Simulation summary

ordered Zn0.5Cd0.5Cu2O3 (Pmm2) by r²SCAN -> compression modulus 97 GPa
NbAsP (P4/nmm) by PET-OMat-S (machine-learned potential) -> compression modulus 146 GPa
SnCuYSeS2 (Cc) by r²SCAN -> compression modulus 43 GPa
Nb2FeBa3O9 (P-3m1) by GGA-PBEsol -> compression modulus 156 GPa
CdZr5 (P4/mmm) by GGA-PBEsol -> compression modulus 96 GPa
TlK2CsF4 (Cm) by GGA-PBEsol -> compression modulus 24 GPa
CdLiKO2 (P3m1) by MACE-MPA-0 (machine-learned potential) -> compression modulus 51 GPa
Li2CrOF5 (Cm) by PET-OMat-S (machine-learned potential) -> compression modulus 41 GPa
MgIn2GeN4 (I-42m) by PET-MAD-S 1.6 (machine-learned potential) -> compression modulus 145 GPa
NbTi3Hf2N6 (P-6m2) by GGA-PBEsol -> compression modulus 291 GPa
GaCdLiTe3 (Cm) by r²SCAN -> compression modulus 32 GPa
TiCu3 (Fm-3m) by HSE12s -> compression modulus 133 GPa
GaSc3O (Pm-3m) by MACE-MPA-0 (machine-learned potential) -> compression modulus 105 GPa
RbCsSe (P42/mmc) by r²SCAN -> compression modulus 14 GPa
Cu2LaSi (R-3m) by HSE06 -> compression modulus 88 GPa
Sc2GeS4 (R-3m) by PET-OMat-S+D3(BJ) (machine-learned potential) -> compression modulus 34 GPa
LaAlF6 (Fm-3m) by GGA-PBEsol -> compression modulus 86 GPa
Zn2MgF6 (P-31m) by SevenNet-l3i5+D3(BJ) (machine-learned potential) -> compression modulus 94 GPa
ZnSc2BaSe5 (I4/mcm) by GGA-PBEsol -> compression modulus 64 GPa
Al2GaBSb4 (Pmm2) by PET-OMat-S (machine-learned potential) -> compression modulus 54 GPa
Al2Ag2Mg (C2/m) by GGA-PBEsol -> compression modulus 83 GPa
ordered Mg0.4Cd0.6S0.2Te0.8 (R3m) by PET-OMAD-S (machine-learned potential) -> compression modulus 41 GPa
Cu2BeSiTe4 (I-42m) by PET-OMAD-S (machine-learned potential) -> compression modulus 59 GPa
Mo2TiTa (C2/m) by EAM (force field) -> compression modulus 199 GPa
Al5WTi2 (Pmmm) by GGA-PBEsol -> compression modulus 133 GPa
ZrZn2O4 (Pbam) by GGA-PBEsol -> compression modulus 166 GPa
ordered Hf0.5Ti0.5CoW (Imm2) by HSE06 -> compression modulus 220 GPa
Be2RuH6 (Fm-3m) by GGA-PBEsol -> compression modulus 115 GPa
Ca2LuS3 (P-3m1) by r²SCAN -> compression modulus 75 GPa
Al5Ni4Ru (P4/mmm) by MACE-MPA-0 (machine-learned potential) -> compression modulus 173 GPa
ordered Ta1.5Nb0.5GaB (Cm) by GGA-PBEsol -> compression modulus 180 GPa
VW3C4 (Cmm2) by GGA-PBEsol -> compression modulus 379 GPa